First-principles data

PBEsol on r2SCAN geometries run on TiAlN2 (space group I4_1/amd, no. 141), vacancy-mediated migration of silicon, ordered alloy, substitutional on the N site, paired with a N vacancy (remark: the same calculation in r2SCAN missed its lab check) finished: activation energy of diffusion at a fixed vacancy concentration = 2.47 eV
HSE06 (relaxed in HSE06) + transition-state theory with r2SCAN prefactors run on interstitial H in amorphous In-Ga-Zn oxide (In:Ga:Zn = 3:1:1), 168-atom sample no. 6 (remark: a learned potential made the glass; the activation energy is too high, to judge by measurements) finished: log10 of the defect's diffusivity in cm²/s (charge +1, at 100 °C) = -21.0, log10 of the defect's diffusivity in cm²/s (charge +1, at 200 °C) = -16.9, log10 of the defect's diffusivity in cm²/s (charge +1, at 300 °C) = -14.3, log10 of the defect's diffusivity in cm²/s (charge +1, at 400 °C) = -12.4
DD-RSH-CAM run on Si2CN4 (space group Aea2, no. 41), aluminum substitutional on silicon (AlSi) (remark: a lower state may be missing; this method missed its lab check) finished: transition level above valence band (+1/0) = 0.88 eV, transition level below conduction band (+1/0) = 6.59 eV, transition level above valence band (0/-1) = 1.56 eV, transition level below conduction band (0/-1) = 5.91 eV
r2SCAN+rVV10 run on (101) surface of α-cristobalite SiO2 with a single-silanol density of 4.9 nm⁻², O atom (in C4H10AlO4; bonded to 2 O) of the adsorbed product of the step O-AlMe(OiPr)* + O3 → O-Al(OiPr)(OOOMe)* (earlier: AlMe2(OiPr) monomer binds at O-H and loses Me as CH4), coverage 0.61 × 10¹⁴ cm⁻² (remark: the product may have lower forms) finished: shortest bond length O-O = 1.41 Å, longest bond length O-O = 1.50 Å, height above the adsorbate-free surface's top heavy atom = 1.8 Å
LAK on r2SCAN geometries run on amorphous InGaZnO4 generated with a cooling rate of 3 K/ps, Zn atom (bonded to 4 O; 3.81 Å from the defect) at interstitial H (charge -1; as a hydroxyl; nearest metals Ga at 2.4 Å, Zn at 2.5 Å, Ga at 2.5 Å, Zn at 2.7 Å and Zn at 2.8 Å) (remark: such values missed their lab check; a learned potential made the glass; it may ionize in a larger cell; metals trap two of the electrons, and in HSE06 such forms are almost never as stable as charge +1; includes a lasting rearrangement of the glass; the sign means little, as η is near 1) finished: quadrupole coupling C_Q of ⁶⁷Zn = 15.3 MHz
B2GP-PLYP-D3(BJ)//ωB97X-D3(BJ) run on gas-phase dissociative ionization e⁻ + Hf(SiMe3)Cl3 → HfCl3 + SiMe3⁺ + 2 e⁻ (remark: not checked against measurements) finished: thermochemical threshold energy at 0 K = 8.96 eV
PBE0-D3(BJ) on r2SCAN+rVV10 geometries run on hydrogenated amorphous silicon carbon nitride (SiCN:H) with 39 at.% H (model composition Si36N22C28H54), one HCl molecule, at the bottleneck in one periodic cell, closest contact 1.83 Å between H of the gas and H of the glass, opening centred 1.8 Å from the nearest atom of the undisturbed structure (remark: not checked against measurements; the glass is a bond-switching model; for the intact gas, which may also react with the glass; what the saddle joins is unconfirmed; the top is approximate, as no saddle converged) finished: barrier to permeation (highest point of the easiest path through the glass, relative to the free gas) = 0.06 eV, barrier to diffusion (highest point of the easiest path through the glass, relative to the lowest site) = 0.53 eV
r2SCAN with spin–orbit coupling run on Na5Sn2 (space group R-3m), r2SCAN structure finished: mean Fermi velocity = 5.74 ×10⁵ m/s
HSE06 on r2SCAN geometries run on Ge:C (Fd-3m, [C] = 8.1×10²⁰ cm⁻³, 1.85% of Ge sites), periodically doped with neutral impurities, r2SCAN cell parameters from before doping, excluding SOC, CB edge read at the L point (remark: not checked against measurements; the doped cell is a semimetal) finished: shift of the valence band edge on doping (aligned at the host's cores) = -0.007 eV, spectral weight kept by the valence band edge = 97 %, share of the valence band edge on C = 1.2 %, shift of the conduction band edge on doping (aligned at the host's cores) = -0.207 eV, spectral weight kept by the conduction band edge = 77 %, share of the conduction band edge on C = 5.7 %
HSE06-D3(BJ)//r2SCAN+rVV10 run on OH-terminated amorphous TiO2 (4.1 OH nm⁻²), reaction O-H* + MoO2(acac)2 → O-MoO2(acac)* + Hacac (MoO2(acac)2 = bis(acetylacetonato)dioxomolybdenum), simulation cell cross-section 1.46 nm² (remark: r2SCAN+rVV10 missed its lab check on barriers; a lower path may exist; a lower, reacted state exists; one patch of a glass that a learned potential made; the saddle may be that of another motion) finished: activation barrier (from the adsorbed state) = 0.86 eV
scalar-relativistic CCSD(T) run on an isolated pair of neutral Tc and Ru atoms, lowest electronic state found, head-on collision, by centre-of-mass energy (remark: not checked against measurements) finished: distance of closest approach (at 3000 eV) = 0.4845 Å
transition-state theory on optB88-vdW//r2SCAN+rVV10 run on native copper oxide modeled as Cu2O(100) with 5.6 bridging OH nm⁻², reaction O-H* + MoCl5 → O-MoCl4* + HCl, A = 1.43 nm², P = 10 Pa (remark: r2SCAN+rVV10 missed its lab check on sticking probabilities; a lower path may exist; an electron probably moves on adsorption; includes a rearrangement of the surface) finished: Arrhenius activation energy of the reaction from the adsorbed state (250 °C) = 0.26 eV, log10 of the rate constant of the reaction from the adsorbed state in s⁻¹ (250 °C) = 11.0
dielectric-dependent range-separated hybrid r2SCAN run on Mo_S–V_S complex with the vacancy across the layer in free-standing monolayer 2H-MoS2 (remark: such values missed their lab check) finished: transition level above valence band (+1/0) = 0.85 eV, transition level below conduction band (+1/0) = 1.91 eV, transition level relative to the vacuum level (+1/0) = -5.81 eV, transition level above valence band (0/-1) = 2.14 eV, transition level below conduction band (0/-1) = 0.61 eV, transition level relative to the vacuum level (0/-1) = -4.52 eV
r2SCAN run on interstitial hydrogen near the interfaces of SiO2 on the polar basal faces of 4H-SiC, 4.1 Å into the amorphous SiO2 from interface 2, the C face, (000-1), of 4H-SiC against SiO2, bonded to 1 O at charge +1, bonded to 1 Si at charge -1 (remark: one site in one model; one charge is only metastable; the same calculation in HSE06 missed its lab check) finished: transition level above valence band of 4H-SiC (+1/0) = 3.23 eV
harmonic transition-state theory on RPBE//rev-vdW-DF2 run on Langmuir–Hinshelwood step MoCl4* + H* → MoCl3* + HCl* on the Si-terminated (10-11) plane of hexagonal-phase MoSi2 (remark: the surface itself rearranges; the saddle is only one stage's, and another may be higher; DFT didn't follow the whole path) finished: log10 of the forward rate constant in s⁻¹ (200 °C, per site at unit coverages) = 1.2, log10 of the forward rate constant in s⁻¹ (300 °C, per site at unit coverages) = 3.2, log10 of the forward rate constant in s⁻¹ (400 °C, per site at unit coverages) = 4.6, log10 of the backward rate constant in s⁻¹ (300 °C, per site at unit coverages) = 4.5
ωB97X-D3(BJ) run on gaseous WOI2, name: diiodooxotungsten finished: harmonic wavenumber (mode 1 of 6 in ascending order) = 53 cm-1, harmonic wavenumber (mode 2 of 6 in ascending order) = 83 cm-1, harmonic wavenumber (mode 3 of 6 in ascending order) = 167 cm-1, harmonic wavenumber (mode 4 of 6 in ascending order) = 206 cm-1, harmonic wavenumber (mode 5 of 6 in ascending order) = 269 cm-1, harmonic wavenumber (mode 6 of 6 in ascending order) = 1085 cm-1
ωB97M-V/SMD//B3LYP-D4 run on the aqueous cleavage of the Ga-N bond of Ga(OH)2(H2O)-NHGa(OH)2(H2O) (a cluster model of GaN) by oxalic acid, 3 further explicit waters, etchant at 1 mol/L, a path on which the metal first binds the new group (remark: this method missed its lab check; the change with temperature is unreliable; rough, as its top isn't a saddle; the metal has fewer neighbors than in many solids, so may react far more easily than its film; the metal may hold too few waters; ωB97M-V's barriers on metals are below measured ones; forms with a further bridge, which can be much lower, were left out) finished: Gibbs energy barrier at 80 °C (largest rise from the reactants or any minimum reached first) = 59.4 kJ/mol, log10 of the Eyring rate per bond in s⁻¹ (80 °C, 1 mol/L of etchant) = 4.1
ωB97X-D3(BJ) run on gaseous Si(O)HMe, name: hydrido(methyl)oxosilicon finished: zero-point energy = 1.308 eV, lowest harmonic wavenumber = 85 cm-1, highest harmonic wavenumber = 3174 cm-1
r2SCAN run on wurtzite AlN containing 41.7 at.% indium relative to total cations, 0 GPa, Al28In20N48 quasirandom supercell, single configuration finished: static permittivity perpendicular to c (at fixed strain) = 9.49, static permittivity along c (at fixed strain) = 10.83
HSE06 ΔSCF on r2SCAN+rVV10 geometries run on amorphous Al2O3 with 7.2 OH per nm², S atom (in a molecule with no bond to the surface; bonded to H and C) of intact adsorbed PhSH, coverage 0.90 per nm² (remark: not checked against measurements; one small patch, and a learned potential made the glass; the surface is metastable, as it has a lower form) finished: core-level S 2p3/2 binding-energy shift (relative to S bonded to H and C in gaseous PhSH) = 0.15 eV
r2SCAN run on rock-salt phase of Al0.67Sc0.33N containing 4.17 at.% Ti (cation basis) and 4.17 at.% C (anion basis), 0 GPa, Al30Sc16Ti2C2N46 quasirandom supercell, single configuration (remark: the same calculation in r2SCAN+rVV10 missed its lab check) finished: energy relative to the wurtzite phase = 138.0 meV per formula unit
r2SCAN run on amorphous InGaZnO_x (In/Ga/Zn molar ratio 2/2/1), O atom (bonded to 2 In and 2 Zn; 2.95 Å from the defect) at interstitial H (charge +1; as a hydroxyl; nearest metals Zn at 2.5 Å, Zn at 2.6 Å, Ga at 2.7 Å, In at 2.7 Å and In at 2.9 Å) (remark: not checked against measurements; a learned potential made the glass; without the cell's charged background, about 0.2 eV higher per unit of positive charge; with the core hole its sign may differ) finished: initial-state O 1s binding-energy shift (relative to its element's mean in the defect-free film) = 0.20 eV, initial-state O 1s binding-energy shift (relative to the same atom without the defect) = 0.08 eV
PBEsol run on hydroxylated m-HfO2(-111) (2.3 terminal OH and 2.3 μ-OH per nm²), band of the skeletal bend at Si bonded to two C, N and O (mixed with the Hf-O stretch of O bonded to Hf and Si; the higher in wavenumber of 2 such; one mode per cell) at the reacting site after the step O-H* + SiMe2(NMe2)2 → O-SiMe2(NMe2)* + HNMe2, supercell cross-section 1.3 nm² (remark: not checked against measurements; the product may have lower forms; less sure, as it couples to atoms that were held) finished: infrared intensity (per cell, field normal to the surface) = 26 km/mol
HSE06 + Boltzmann transport with a constant mean free path run on Y2AlGe3 (space group Pnma), r2SCAN structure, axes b < a < c (remark: the same calculation in r2SCAN missed its lab check; a component's sign depends on the scattering that is assumed; so anisotropic that a polycrystal's value can lie far from the mean) finished: ordinary weak-field Hall coefficient at 295 K (negative if electron-like) (field along a) = -5.56 ×10⁻¹⁰ m³/C, ordinary weak-field Hall coefficient at 295 K (negative if electron-like) (field along b) = -0.036 ×10⁻¹⁰ m³/C, ordinary weak-field Hall coefficient at 295 K (negative if electron-like) (field along c) = 6.72 ×10⁻¹⁰ m³/C, ordinary weak-field Hall coefficient at 295 K (negative if electron-like) (averaged over directions) = 0.374 ×10⁻¹⁰ m³/C